DFT results

formula, space group, case, functional, remark, result
Ge (germanium), -, "(P_Ge + Si_Ge) complex, at the measured lattice, charge +1, C3v symmetry, local vibrational mode: the highest of 3, shared by the defect's Si and P", r²SCAN, -, isotopic shift Δν in the harmonic approximation (³⁰Si relative to ²⁸Si at the Si atom of the defect) -6.6 1/cm
decomposition of adsorbed Si(CH3)3(OC(CH3)(CHC(CH3)(O))) to adsorbed Si(CH3)2(OC(CH3)(CHC(CH3)(O))) and adsorbed CH3 on Ni(111), -, -, RPBE//rev-vdW-DF2, "the reactant is unbound in this method, so this means little", activation energy from the adsorbed reactant 1.51 eV
LiNbO3-type lithium metatantalate, -, Sb_Ta, DD-RSH-CAM, this charge state isn't settled, "closest antimony–oxygen distance, charge state +2 1.92 Å; off-center displacement of Sb (charge state +2) 0.17 Å"
Ru (elemental ruthenium), P63/mmc, "Ti-P pair (Ti on Ru's site and P on Ru's site), supercell of 96 sites, pair distance 3.75 Å, ideal sites 3.79 Å apart, 4 shared host neighbours", PBEsol on rescaled r²SCAN geometries, "the same calculation in r2SCAN missed its lab check on indium's pairs in Cu and Ag; the interaction reaches far, so further shells and periodic images may matter", binding energy E_b (positive values indicate an attractive interaction) -0.030 eV